compound; space group; system; measured; theory; remark; result
rhombohedral YSc3O6; No. 146; +2.4% strain along [0001], no Poisson relaxation; -; PBEsol; -; "energy relative to the unstrained structure 3.622 meV/atom; axial stress under uniaxial loading (tensile positive) 4.187 GPa"
orthorhombic SiSn; No. 44; -; -; PBEsol; -; largest Sn–ligand distance in the first coordination shell 2.761 Å
orthorhombic YInAlN3; No. 44; -; -; PBE; -; calculated E_gap 1.20 eV
Sr3SeTe2; P-6m2; -; -; PBEsol+D3(BJ); -; directionally averaged hole effective mass (harmonic mean) 0.517 mₑ
InScO3; P3m1; on the lattice of YScO3; -; LAK; -; directionally averaged hole effective mass (harmonic mean) 1.241 mₑ
monoclinic Ba2Sc4HfZrO12; No. 6; -; -; HSE06; -; calculated lowest direct bandgap 5.286 eV
trigonal WVS2Te2; No. 156; in the unit cell of WMoS2Te2; -; r2SCAN+rVV10; -; "N(E_F) 0.115 states/eV per atom; spin polarization P close to the Fermi level 95.71 %; max. atomic spin moment m_s 1.129 Bohr magnetons"
PdZnP4; Pc; -2% uniaxial strain along [001]; -; PBEsol; -; volume 16.5 Å3/atom
NiAs-type PtPb; -; -; -; RPBE; -; calculated E_gap 0.00 eV
rhombohedral CoNiTi2O6; No. 146; +2.4% [0001] uniaxial strain; -; rigid-ion Morse (force field); not the ground state; "energy relative to the unstrained structure 4.451 meV/atom; axial stress under uniaxial loading (tensile positive) 5.622 GPa"
tetragonal Sr2ZrRuO6; No. 123; -; -; SCAN; doubtful; total magnetic moment per atom 0.00 Bohr magnetons per atom
Ca3Al; Fm-3m; -; Ca3Al (amorphous): density 1.8 g/cm³; r2SCAN; -; "density 1.954 g cm⁻³; average nearest-neighbor distance ⟨d_NN⟩ 3.438 Å; lattice constant a 7.939 Å; average nearest-neighbor distance at the 8-coordinate Al site 3.438 Å"
tetragonal Ta2CoC2; No. 128; -; -; PBE; -; total magnetic moment per atom 0.00 Bohr magnetons per atom
orthorhombic La4Mn3NiSi4; No. 25; -; -; PW91; doubtful: it includes the strain energy of another functional's geometry; E_f -0.50 eV/atom
orthorhombic Lu2CoRu5B4; No. 65; -; -; PBEsol; -; N(E) within ~0.4 eV of E_F 0.643 states/eV per atom
orthorhombic Ba3Ti2SnO9; No. 65; pressurized to 10 GPa; -; r2SCAN; doubtful; directionally averaged hole effective mass (harmonic mean) 1.192 mₑ